Q: What does HSE give for SrCaMgSbAs (Cmc21)?
A: The computed band-gap energy is 1.61 eV.

Task: estimate the r²SCAN+rVV10 result for monoclinic Cs3Sb2 (#15).
Answer: computed band-gap energy 0.00 eV

Q: What does HSE give for monoclinic K2U2TiTe6 (#12)?
A: The computed band-gap energy is 0.44 eV.

Q: What does r²SCAN+rVV10 give for orthorhombic BaEuMnS3 (#63)?
A: The computed band-gap energy is 0.00 eV.

Task: estimate the r²SCAN result for rhombohedral Sc4Mg3Sn (#166).
Answer: computed band-gap energy 0.00 eV

Task: estimate the HSE result for cubic FeCoAlGe (#216).
Answer: computed band-gap energy 0.00 eV

Task: estimate the r²SCAN result for tetragonal YCo2B2C (#139).
Answer: computed band-gap energy 0.00 eV

Task: estimate the GW (G₀W₀@r²SCAN) result for tetragonal Cd2TeS (#122).
Answer: computed band-gap energy 1.84 eV

Task: estimate the HSE result for tetragonal Sr2Pd3ZnAs4 (#115).
Answer: computed band-gap energy 0.00 eV

Q: What does HSE give for LaCmPo6 (Amm2)?
A: The computed band-gap energy is 0.00 eV.

Q: What does HSE give for SrLa4Al4TiO15 (Cmmm)?
A: The computed band-gap energy is 4.23 eV.

Task: estimate the r²SCAN result for trigonal KPuSnF6 (#143).
Answer: computed band-gap energy 0.72 eV

Task: estimate the r²SCAN result for orthorhombic Sc14HfNb (#38).
Answer: computed band-gap energy 0.00 eV

Q: What does r²SCAN give for cubic MgFeRhIr (#216)?
A: The computed band-gap energy is 0.00 eV.

Q: What does HSE give for Rb2OsO2F4 (C2/m)?
A: The computed band-gap energy is 3.19 eV.

Task: estimate the HSE result for PbTc(PO4)2 (C2/m).
Answer: computed band-gap energy 3.29 eV

Q: What does HSE give for rhombohedral Rb5GaAs2 (#166)?
A: The computed band-gap energy is 0.00 eV.

Task: estimate the HSE result for triclinic MgCr2Sb2(PO4)4 (#2).
Answer: computed band-gap energy 3.49 eV

Task: estimate the HSE result for BaFe2(P2O7)2 (C2/c).
Answer: computed band-gap energy 3.80 eV

Q: What does r²SCAN give for orthorhombic Ti6NiRh5 (#71)?
A: The computed band-gap energy is 0.00 eV.

Q: What does HSE give for Hg4SiSe6 (Cc)?
A: The computed band-gap energy is 0.73 eV.

Task: estimate the r²SCAN+U+rVV10 result for trigonal HgCrSbCl6 (#149).
Answer: computed band-gap energy 1.44 eV

Task: estimate the r²SCAN+U result for monoclinic RbCo2F6 (#12).
Answer: computed band-gap energy 0.16 eV

Task: estimate the r²SCAN result for CoRu3As8 (P2/m).
Answer: computed band-gap energy 0.00 eV